Compound, Space group, Case, Theory, Density of states within about 0.4 eV of the Fermi energy [states/eV per atom]
NbWPd2Si2, P21/m, "Pt(Pd) defect (site 1 of 2), 1-in-8 replacement", MS-PBEl, 0.478
TiTaAl4, I-4m2, "Ga(Al) defect (next to 8 Al and 4 Ti), 1-in-16 replacement", DFT-HSE06, 0.382